First-principles data

We ran RPBE on the Ta5Ge3 (213) surface in I4/mcm, No. 140 (remark: on (213), next to Ta) and found that its activation barrier E_a for CO2(ads) dissociation calculated with the RPBE functional is 0.29 eV and its RPBE energy of CO2 fragments coadsorbed on neighboring sites is -3.36 eV.
When interstitial lithium (Li_i) in MgBeTe2 in I-42d, No. 122 is calculated with a hydrogen-like model (on r²SCAN+rVV10's band mass) (remark: a hydrogen-like estimate), the donor transition level below the conduction band minimum is 0.08 eV and the deepest defect energy level (above the VBM or below the CBM, whichever is closer) is 0.08 eV.